Simulation summary

| Compound | System | Method | Surface energy relative to the bulk and H2 molecules [J/m²] |
|---|---|---|---|
| wurtzite SiC (10-10) | 5.3 Å slab, dangling bonds saturated with H | DFT-LDA | -0.106 |